Formula	Symmetry	Case	Functional	Density of states within about 0.2 eV of the Fermi level [states/eV per atom]	Spin polarisation near the Fermi level [%]	Largest spin moment on one atom [μB]
tetragonal CrNi₅	P4/mmm	(110) surface plane, 8.6 Å thick layer	r²SCAN+rVV10	1.214	-33.16	3.606